compound  symmetry  system  functional  remark  ¹⁷⁷Hf Fermi contact hyperfine interaction [MHz]  ¹⁷⁷Hf dipolar HFC A_dip (A∥ = A_iso + 2A_dip) [MHz]
baddeleyite-type HfO2  -  Ru_i center, charge -1, spin 1/2, about C1 symmetry, nucleus: Hf with 7 O at 2.11 to 2.29 Å and 1 Ru at 2.72 Å, 2.72 Å from the atom with the most spin  DD-PBE0 on HSE06 geometries  hardly checked against measurements for such a metal; this charge is never the stable one; the isotropic part lacks core polarization  -6.87  -0.48
Hf1 O4 Si1  I41/amd  V_Hf center, charge -3, spin 1/2, about Cs symmetry, nucleus: Hf with 8 O at 2.08 to 2.30 Å, 4.23 Å from the atom with the most spin  PBEsol on HSE06 geometries  this charge is never the stable one; the isotropic part lacks core polarization  -1.37  0.14
ordered Hf0.5Zr0.5O2  Pc  N_i center, polar orthorhombic phase, Hf and Zr in alternate (001) planes, charge 0, spin 1/2, about C1 symmetry, nucleus: Hf with 6 O at 2.06 to 2.24 Å and 1 N at 2.11 Å, 2.11 Å from the atom with the most spin  r2SCAN on HSE06 geometries  the isotropic part lacks core polarization  0.43  2.03